Computed values

1. cyclo-CH(CH2CH3)CH2CH2CH2CH2 adsorbed on Mo(110): detailed balance with unit sticking on optB88-vdW//rev-vdW-DF2 (remark: the same calculation in rev-vdW-DF2 missed its lab check on binding energies) log10 of the desorption rate constant in s⁻¹ (200 °C) 7.4, log10 of the desorption rate constant in s⁻¹ (300 °C) 9.0, log10 of the desorption rate constant in s⁻¹ (400 °C) 10.1
2. CpH adsorbed on Si-terminated tetragonal MoSi2(112): detailed balance with unit sticking on optB88-vdW//rev-vdW-DF2 (remark: the same calculation in rev-vdW-DF2 missed its lab check on binding energies) log10 of the desorption rate constant in s⁻¹ (200 °C) -0.6, log10 of the desorption rate constant in s⁻¹ (300 °C) 2.7, log10 of the desorption rate constant in s⁻¹ (400 °C) 5.0